Calculated properties

Formula	Symmetry	System	Functional	Remark	Surface energy [J/m²]
PbGeSSe	Pmn21	(100) surface, 4.0 Å film	revPBE	doubtful: it includes the strain energy of another functional's geometry	0.05
(11-20) CdZnTe2 surface	R3m, No. 160	slab thickness = 9.0 Å	PET-MAD-S 1.6 (machine-learned potential)	-	0.28
(001) TiN surface	-	slab thickness = 4.2 Å	PET-MAD-S 1.6 (machine-learned potential)	-	1.52
zinc-blende CdSe	F-43m	(110) surface, 10.8 Å film	PBE+D4	-	0.44